First-principles data

1. bare GaAs(110), surface As atom (bonded to 3 Ga, and to Hf of the adsorbate; 0.3 Å below the adsorbate-free surface's top heavy atom) beside the adsorbed product of the step HfCl4 → HfCl3* + Cl*, coverage 0.74 per nm²: PBEsol ΔSCF on r²SCAN+rVV10 geometries (remark: its lab check passed, but had no case like this; its calibration, in a metal, may not carry over; the product may have lower forms) arsenic 3d5/2 ionisation energy referred to the adsorbate-free surface's vacuum level after calibration against a single measured line 45.95 eV
2. bare RuAl(110), As atom (in AsH; bonded to H, and to 2 Ru and Al of the surface) of reacted AsH3 (split into AsH (on Al and Ru) and 2 × H (on Ru)), coverage 1.00 per nm²: RPBE ΔSCF on r²SCAN+rVV10 geometries (remark: its lab check passed, but had no case like this; its calibration, in a metal, may not carry over; other products may be lower) As 3d5/2 core-level binding energy (CLBE, Fermi-level reference, aligned to one measured peak) 40.60 eV